Simulation summary

formula & space group & case & theory & result \\
\hline
Ti5MoCo4 & P4/mmm & -1.5% biaxial strain in the (110) plane & HSE & density of electronic states g(E) within roughly 0.2 eV on either side of the Fermi level 0.655 states/eV per atom; energy relative to the unstrained structure 5.753 meV atom⁻¹; mean in-plane stress σ∥ (positive = tensile) -4.908 GPa \\
Ta₂Co & I4/mcm, #140 & - & DFT-LDA & density of electronic states g(E) within roughly 0.2 eV on either side of the Fermi level 0.786 states/eV per atom \\
TaPd₂Al & P4/mmm, #123 & -1% biaxial strain in the (001) plane & HISS+SOC & density of electronic states g(E) within roughly 0.2 eV on either side of the Fermi level 0.448 states/eV per atom; ⟨vF⟩ 6.594 10⁵ m/s; energy relative to the unstrained structure 2.068 meV atom⁻¹; mean in-plane stress σ∥ (positive = tensile) -2.216 GPa \\
IrRu3 & Pm-3m & - & AM05 & density of electronic states g(E) within roughly 0.2 eV on either side of the Fermi level 0.937 states/eV per atom; ⟨vF⟩ 6.272 10⁵ m/s \\
Ga₃N₂As & I4̄m2, #119 & - & WC & density of electronic states g(E) within roughly 0.2 eV on either side of the Fermi level 0.103 states/eV per atom \\
CaYIr4 & F-43m & +2% biaxial strain in the (001) plane & r²SCAN & density of electronic states g(E) within roughly 0.2 eV on either side of the Fermi level 0.863 states/eV per atom; energy relative to the unstrained structure 10.87 meV atom⁻¹; mean in-plane stress σ∥ (positive = tensile) 4.828 GPa \\
calcium diazenide & I4/mmm, #139 & - & HSE & density of electronic states g(E) within roughly 0.2 eV on either side of the Fermi level 0.321 states/eV per atom; ⟨vF⟩ 7.206 10⁵ m/s \\
AgCu & Pm3̄m, #221 & - & WC & density of electronic states g(E) within roughly 0.2 eV on either side of the Fermi level 0.281 states/eV per atom; ⟨vF⟩ 12.88 10⁵ m/s; G_Hill 27.84 GPa; aggregate Young's modulus Y (VRH) 78.08 GPa; C11 136.6 GPa; C12 131.8 GPa \\